Computed values

amorphous In-Ga-Zn-O (In:Ga:Zn = 2:1:1), In atom (bonded to 6 O; 3.95 Å from the defect) at an O vacancy holding one H (charge +1; as H on metal; the missing O was bonded to 1 In, 1 Ga and 1 Zn; nearest metals Zn at 1.7 Å, In at 2.1 Å, Ga at 2.5 Å, Ga at 3.0 Å and Zn at 3.6 Å) | HSE06 on r2SCAN geometries (remark: such values missed their lab check, which had only other elements; a learned potential made the glass; includes a lasting rearrangement of the glass) | quadrupole coupling C_Q of ¹¹⁵In -159 MHz
monoclinic (P21/c) ZrO₂ with La on 6.25% of cation sites and H on 3.12% of anion sites, no applied stress, one SQS realization with cell contents Zr₃₀La₂O₆₂H₂ | r2SCAN+rVV10 (remark: not checked against measurements) | Hill bulk modulus 154 GPa | Hill shear modulus 85 GPa